First-principles data

Co<sub>7</sub>Pt in Fm-3m was studied in r2SCAN, where its mean atomic volume equals 12 Å3/atom.
Au<sub>8</sub>In in C2/m was studied in PBEsol, where its unit-cell parameter a equals 9.561 Å, its length of lattice vector b equals 8.689 Å, its unit-cell parameter c equals 4.182 Å, its ρ<sub>calc</sub> equals 17.94 g cm⁻³, its average nearest-neighbour interatomic distance equals 2.867 Å and its conventional unit-cell parameter β equals 115.7 degrees.
The neutral boron self-interstitial (B<sub>i</sub>) in B<sub>4</sub>W in P6<sub>3</sub>/mmc (40 atoms/cell) was studied in HSE06, where its density of states within about 0.4 eV of the Fermi energy equals 0.119 states/eV per atom.
Within HSE06, the Lu<sub>2</sub>O<sub>5</sub>Ti(001) surface in Cmcm (film thickness 10.3 Å) is found to have an ionization energy of 5.4 eV.